First-principles data

When a surface Si atom (bonded to 2 Si and Ge, and to C of the adsorbate; 0.7 Å below the adsorbate-free surface's top heavy atom) beside reacted Mo(CO)6 (split into C5MoO5 (on Ge and Si) and CO (on Si)) on bare Si0.5Ge0.5(100) in the p(2×2) buckled-dimer reconstruction (at a coverage of 0.82/nm²) is calculated with HSE06 ΔSCF on r²SCAN+rVV10 geometries (remark: its lab check passed, but had no case like this; one random arrangement of the alloy; other products may be lower), the Si 2p3/2 core-level binding energy (CLBE, from the surface's pre-adsorption vacuum level, aligned to one measured peak) is 104.92 eV and the XPS chemical shift of Si 2p3/2 from the substrate component is 0.70 eV.
We ran HSE06 ΔSCF on r²SCAN+rVV10 geometries on a Si atom (in C3H9Si; bonded to 3 C, and to F of the surface) of reacted SiMe3Cl (split into C3H9Si (on F) and Cl (on Zn)) on fluorinated w-ZnO(10-10), 11.9 F nm⁻² (at a coverage of 0.75/nm²) (remark: its lab check passed, but had no case like this; the surface is metastable, as it has a lower form; other products may be lower) and found that its Si 2p3/2 core-level binding energy (CLBE, from the surface's pre-adsorption vacuum level, aligned to one measured peak) is 107.34 eV.
When a Si atom (in C4H12NSi; bonded to 2 H and N, and to O of the surface) of the adsorbed product of the step SiH2(NEt2)2 → SiH2(NEt2)* + NEt2* on clean (-111)-oriented monoclinic HfO2 surface (at a coverage of 0.76/nm²) is calculated with HSE06 ΔSCF on r²SCAN+rVV10 geometries (remark: its lab check passed, but had no case like this; the product may have lower forms), the Si 2p3/2 core-level binding energy (CLBE, from the surface's pre-adsorption vacuum level, aligned to one measured peak) is 106.91 eV.
When a Si atom (bonded to 2 F, and to O and Ru of the surface) of intact adsorbed SiF2 on Ru(0001) surface with a 1/4 ML p(2×2) oxygen adlayer in hcp hollow sites (at a coverage of 0.99/nm²) is calculated with PBEsol ΔSCF on r²SCAN+rVV10 geometries (remark: its lab check passed, but had no case like this; a bond of the surface opens), the Si 2p3/2 binding energy (referenced to the Fermi level, calibrated to one measured line) is 100.87 eV.